Simulation summary

When LiGeSbSe3 (P2_1/c) is calculated with a fit to the RPA's screening (on r2SCAN's bands), the range-separation parameter of the model dielectric function is 1.17 Å⁻¹.
We ran a fit to the RPA's screening (on r2SCAN's bands) on Li2Tl2SnTe4 (Ibam) and found that its range-separation parameter of the model dielectric function is 1.11 Å⁻¹.